Computed values

Rb$_{3}$LiSc$_{2}$Cl$_{9}$ [P$\bar{3}$m1] was studied in r²SCAN+rVV10, where its local magnetic moment on Sc equals 0.33 Bohr magnetons.
Within r2SCAN, Y$_{2}$Ta$_{4}$Al$_{3}$C$_{3}$ [C2/c] is found to have a local magnetic moment on Y of 0.05 Bohr magnetons.
Ti2Mn3Fe [R-3m] was studied in r2SCAN, where its local magnetic moment on Ti equals -1.04 Bohr magnetons, its local magnetic moment on Mn equals 2.17 Bohr magnetons and its local magnetic moment on Fe equals 1.81 Bohr magnetons.
Within r2SCAN, Cs$_{3}$La$_{3}$PuO$_{8}$ [R$\bar{3}$m] is found to have a local magnetic moment on Pu of 3.58 Bohr magnetons.
V$_{3}$SeBr$_{7}$ [Cm] was studied in r²SCAN+U+rVV10, where its local magnetic moment on Se equals -0.11 Bohr magnetons.
Within r²SCAN+U, Ni$_{2}$FeTi$_{3}$(PO$_{4}$)$_{6}$ [R3] is found to have a local magnetic moment on Fe of -3.47 Bohr magnetons.
Co$_{2}$NiPd$_{6}$ [C2/m] was studied in r2SCAN, where its local magnetic moment on Co equals 2.30 Bohr magnetons and its local magnetic moment on Ni equals 1.07 Bohr magnetons.
SrZnMnF6 [P312] was studied in r²SCAN+U, where its local magnetic moment on Mn equals 4.27 Bohr magnetons.
Within r2SCAN, Ra$_{2}$Eu(BO$_{3}$)$_{2}$ [C2/m] is found to have a local magnetic moment on Eu of 6.70 Bohr magnetons.
C$_{6}$H$_{18}$Cl$_{2}$MnN$_{18}$O$_{4}$ [P3] was studied in r²SCAN+rVV10, where its local magnetic moment on Mn equals 4.14 Bohr magnetons.
Within r²SCAN+rVV10, Rb$_{3}$ScNp$_{2}$Te$_{6}$ [C2/m] is found to have a local magnetic moment on Sc of 0.03 Bohr magnetons and a local magnetic moment on Np of 3.85 Bohr magnetons.
Within r2SCAN, Sr$_{2}$YPtO$_{6}$ [Fm$\bar{3}$m] is found to have a local magnetic moment on Pt of 0.35 Bohr magnetons and a local magnetic moment on O of 0.09 Bohr magnetons.
In2PuO6 [P42/mnm] was studied in r2SCAN, where its local magnetic moment on Pu equals 2.14 Bohr magnetons.
Zr$_{2}$RuGa$_{3}$ [P6$_{3}$/mmc] was studied in r2SCAN, where its local magnetic moment on Zr equals 0.24 Bohr magnetons and its local magnetic moment on Ru equals 0.05 Bohr magnetons.
Within r²SCAN+U, RbBaUBr$_{6}$ [P$\bar{3}$1c] is found to have a local magnetic moment on U of 2.79 Bohr magnetons.
Within r2SCAN, CaLaNi10 [Pmmm] is found to have a local magnetic moment on Ca of -0.05 Bohr magnetons and a local magnetic moment on La of -0.09 Bohr magnetons.
Within r²SCAN+U, PbVWO$_{6}$ [C2] is found to have a local magnetic moment on V of 0.80 Bohr magnetons.
Within r²SCAN+U+rVV10, Mn(SO4)2·2H2O [P-1] is found to have a local magnetic moment on Mn of 2.61 Bohr magnetons.
SrCuRuO$_{5}$ [C2/c] was studied in r²SCAN+U, where its local magnetic moment on Cu equals -0.55 Bohr magnetons and its local magnetic moment on Ru equals 0.97 Bohr magnetons.
Within r2SCAN, Sc6InBi [P4/mmm] is found to have a local magnetic moment on In of -0.06 Bohr magnetons and a local magnetic moment on Bi of -0.05 Bohr magnetons.
Hf3Co2Ir [Cmmm] was studied in r2SCAN, where its local magnetic moment on Co equals 1.58 Bohr magnetons and its local magnetic moment on Ir equals 0.21 Bohr magnetons.
Within r²SCAN+U, AcRhPuO$_{6}$ [P312] is found to have a local magnetic moment on Rh of -0.20 Bohr magnetons, a local magnetic moment on Pu of 2.46 Bohr magnetons and a local magnetic moment on O of -0.10 Bohr magnetons.
Within r2SCAN, Ba$_{4}$AgIn [P4/mmm] is found to have a local magnetic moment on Ag of 0.04 Bohr magnetons and a local magnetic moment on In of 0.19 Bohr magnetons.
HfNi12Zn2Ga [P4/mmm] was studied in r2SCAN, where its local magnetic moment on Hf equals -0.06 Bohr magnetons.